{"formula": "Ba4IrCuZn2", "sg": "P-6m2", "case": "(11-20) surface plane, d_slab = 11.1 Å", "xc": "r2SCAN", "γ_surf [J/m²]": 0.52}